Computed values

Q: What does r2SCAN meta-GGA give for low-density amorphous InGaZnO4 (mass density 5.53 g/cm³) containing an F_i defect (charge -1, as a fluoride ion, with F bonded to Zn at 1.99 Å, In at 2.22 Å, Zn at 2.25 Å, In at 2.52 Å) (remark: a learned potential made the glass)?
A: The highest defect-mode frequency in the harmonic, fixed-host approximation is 416 1/cm and the net charge on that F (Bader partitioning) is -0.80 e.